Computed values

## Al$_2$Ga$_2$Na in I4/mmm
DFT (PBEsol) results
electron-phonon resistivity at 300 K: 10 μΩ·cm

## epsilon-HfH2 in I4/mmm
DFT (PBEsol) results
electron-phonon resistivity at 300 K: 12 μΩ·cm